{"formula": "HfRuCl6", "sg": "P-31m", "xc": "rev-vdW-DF2", "ΔH_f [eV per atom]": -1.45}
{"formula": "LiAgAl2Se4", "sg": "I-42m", "xc": "HSE03", "remark": "doubtful", "directionally averaged hole effective mass (harmonic mean) [m_e]": 0.995}
{"formula": "Na2SrCdSb2", "sg": "P-4m2", "xc": "DD-PBE0", "calculated minimum direct energy gap [eV]": 0.877}
{"formula": "Ti3V3MoFe", "sg": "R-3", "xc": "r2SCAN", "unit-cell edge length a [Å]": 7.032, "length of lattice vector c [Å]": 16.09, "crystallographic density D_x [g/cc]": 6.480, "mean nearest-neighbour distance [Å]": 2.408}
{"formula": "GeSi12C", "sg": "R3m", "case": "under biaxial strain of +1.5% in the (0001) plane", "xc": "PBEsol", "calculated bandgap energy [eV]": 0.00}
{"formula": "Ge5Se6", "sg": "R-3m", "xc": "LDA", "remark": "doubtful: it includes the strain energy of another functional's geometry", "ΔH_f [eV per atom]": -0.26}
{"formula": "Mo2Co3Ag2", "sg": "R3m", "case": "at the lattice parameters of Ti2Co3Ag2", "xc": "PBEsol", "calculated bandgap energy [eV]": 0.00}
{"formula": "C8H4N2S2", "sg": "P21/c", "xc": "r2SCAN+D3(BJ)", "ΔH_f [eV per atom]": 0.02}
{"formula": "C10H8Br2F2Sb2Pt", "sg": "P-1", "case": "+1% biaxial strain in the (100) plane", "xc": "HSE06+D3", "unit-cell edge length a [Å]": 3.986, "b lattice parameter [Å]": 8.923, "length of lattice vector c [Å]": 10.16, "crystallographic density D_x [g/cc]": 3.563, "mean nearest-neighbour distance [Å]": 1.355, "shortest C–neighbor distance in the first coordination shell [Å]": 1.080}
{"formula": "K2LaSbTe3S", "sg": "Pm", "xc": "r2SCANh", "calculated minimum direct energy gap [eV]": 2.304}
{"formula": "NaPtO6I", "sg": "P312", "xc": "TM", "ΔH_f [eV per atom]": -0.83}
{"formula": "Ta2NbW5", "sg": "Cmmm", "xc": "HSE06", "atomic volume [Å³ per atom]": 16.5}